Simulation summary

formula & system & theory & remark & infrared intensity (per cell, field normal to the surface) [km/mol] \\
\hline
alpha-cristobalite SiO2 (101) surface carrying 4.9 × 10¹⁴ single silanols/cm² & band of the bend of CH bonded to two C and Hf (the 6th highest in wavenumber of 6 such; 6 modes per cell) at the reacting site before the step O-Hf(C5H5)2Cl* + H2O → O-Hf(C5H5)2(OH)* + HCl (earlier: HfCp2Cl2 binds at O-H and loses Cl as HCl), cell area 1.6 nm² & PBEsol & not checked against measurements & 45 \\
otherwise clean Si(001)-(2×1) surface & band of the bend of SiH bonded to three Si (4 modes per cell) at the reacting site before the step H* + H* → H2(g) (at the two atoms of one dimer (Si-H and Si-H)), cell area 2.4 nm² & r²SCAN+rVV10 & not checked against measurements & 0.3 \\
β-Si3N4(0001) with 6.0 NH2/nm² and 6.0 NH/nm² & band of the N-H stretch of weakly hydrogen-bonded NH bonded to Ru and Si (one mode per cell) at the reacting site after the step N-H* + RuCp2 → N-Ru(C5H5)* + CpH, cell area 1.5 nm² & rev-vdW-DF2 & not checked against measurements; the product may have lower forms & 3.4 \\